When the recoil ejection of F from the surface of Si(100)-(2×1), with one Cl on each dimer atom, then modified (Cl replaced by F: 0.8 per nm²) (kick along the outward normal to the F atom, which has 1 F-Si bond to the surface and lies 0.44 Å below the highest atom, 1.18 nm² cell at 0 K) is calculated with r2SCAN (remark: Bader's method divides the host's own bonds unreliably), the average QTAIM charge of the Si atoms directly bonded to it before the impulse is 0.83 e.